{"compound": "NiZnAl₄", "space_group": "#141", "method": "LDA", "N(E) within ~0.4 eV of EF [states/eV per atom]": 0.303}
{"compound": "TaWV₂S₈", "space_group": "#156", "method": "PBEsol+SOC", "N(E) within ~0.4 eV of EF [states/eV per atom]": 0.433, "highest spin moment of any atom [μ_B]": 0.767, "largest magnitude of the atomic orbital moment μL [μ_B]": 0.003}
{"compound": "Hf₂ZrTa₃Cr₆", "space_group": "#65", "method": "optB88-vdW", "N(E) within ~0.4 eV of EF [states/eV per atom]": 1.339, "near-EF spin polarization [%]": -33.60, "highest spin moment of any atom [μ_B]": 1.125}
{"compound": "Ba₄Zn₃AgGe₄", "space_group": "#121", "method": "HSEsol", "N(E) within ~0.4 eV of EF [states/eV per atom]": 0.287}
{"compound": "NbW2Mo9", "space_group": "Immm", "system": "+1.5% biaxial strain in the (010) plane", "method": "r2SCAN+SOC", "N(E) within ~0.4 eV of EF [states/eV per atom]": 0.537, "mean biaxial stress (tension positive) [GPa]": 6.353}
{"compound": "Ca₄Au₄Bi₃As", "space_group": "#44", "method": "HSE06", "N(E) within ~0.4 eV of EF [states/eV per atom]": 0.105}
{"compound": "AgCr₄NiSe₈", "space_group": "#216", "method": "LDA", "remark": "doubtful", "N(E) within ~0.4 eV of EF [states/eV per atom]": 0.493, "near-EF spin polarization [%]": 55.84, "highest spin moment of any atom [μ_B]": 2.593}
{"compound": "CrHfAs₂", "space_group": "#164", "system": "-1% (0001) biaxial strain", "method": "HSE06", "N(E) within ~0.4 eV of EF [states/eV per atom]": 0.319, "highest spin moment of any atom [μ_B]": 3.373, "E_strained − E_unstrained [meV atom⁻¹]": 2.064, "mean biaxial stress (tension positive) [GPa]": -1.860}
{"compound": "La3YAl8", "space_group": "P3m1", "method": "r2SCAN+SOC", "N(E) within ~0.4 eV of EF [states/eV per atom]": 0.559}
{"compound": "Zr4Hf4SiGe3", "space_group": "I4mm", "system": "on the lattice of Zr4Ti4SiGe3", "method": "HSE06", "N(E) within ~0.4 eV of EF [states/eV per atom]": 0.491}
{"compound": "La5YAu4In2", "space_group": "I4mm", "method": "PBEsol", "remark": "doubtful: the average over energy may be far from the value at the Fermi level itself, and can even change the other way", "N(E) within ~0.4 eV of EF [states/eV per atom]": 0.886}
{"compound": "Hf₂O", "space_group": "#58", "method": "PBEsol", "N(E) within ~0.4 eV of EF [states/eV per atom]": 0.367, "ω_max(Γ) of the simulation cell [cm-1]": 450.7}
{"compound": "NbNi₂Al₃", "space_group": "#123", "method": "r2SCAN+rVV10", "N(E) within ~0.4 eV of EF [states/eV per atom]": 0.411}
{"compound": "Fe₆Co₄NiPd", "space_group": "#12", "method": "LDA", "N(E) within ~0.4 eV of EF [states/eV per atom]": 1.140, "near-EF spin polarization [%]": -49.54, "highest spin moment of any atom [μ_B]": 2.582}
{"compound": "Sc₂PS", "space_group": "#123", "method": "TM", "N(E) within ~0.4 eV of EF [states/eV per atom]": 0.356}
{"compound": "TiVRhGa", "space_group": "#216", "method": "PBEsol", "N(E) within ~0.4 eV of EF [states/eV per atom]": 0.413, "near-EF spin polarization [%]": -55.26, "highest spin moment of any atom [μ_B]": 2.217}